Simulation summary

When gaseous In(OiPr) (name: isopropoxoindium) is calculated with G0W0@ωB97X-D3(BJ)//ωB97X-D3(BJ) (remark: not checked against measurements), the binding energy of occupied level 8 counted down from the HOMO, degenerate levels counted once is 15.0 eV, the binding energy of occupied level 9 counted down from the HOMO, degenerate levels counted once is 15.7 eV, the binding energy of occupied level 10 counted down from the HOMO, degenerate levels counted once is 18.7 eV, the binding energy of occupied level 11 counted down from the HOMO, degenerate levels counted once is 22.3 eV, the binding energy of occupied level 12 counted down from the HOMO, degenerate levels counted once is 23.6 eV and the binding energy of occupied level 13 counted down from the HOMO, degenerate levels counted once is 24.3 eV.
We ran G0W0@ωB97X-D3(BJ)//ωB97X-D3(BJ) on gaseous GaH(NMe3) (name: hydrido(trimethylamine)gallium) (remark: not checked against measurements) and found that its binding energy of occupied level 8 counted down from the HOMO, degenerate levels counted once is 17.1 eV, its binding energy of occupied level 9 counted down from the HOMO, degenerate levels counted once is 20.4 eV, its binding energy of occupied level 10 counted down from the HOMO, degenerate levels counted once is 23.6 eV, its binding energy of occupied level 11 counted down from the HOMO, degenerate levels counted once is 23.7 eV, its binding energy of occupied level 12 counted down from the HOMO, degenerate levels counted once is 24.7 eV and its binding energy of occupied level 13 counted down from the HOMO, degenerate levels counted once is 25.0 eV.